DFT results

When Zn3Mg3Se4Te2 (space group P3m1) is calculated with HSE06 hybrid DFT, the theoretical band gap is 1.92 eV. We ran HISS on CaLa2SnN (space group P4/mmm) and found that its theoretical band gap is 0.00 eV.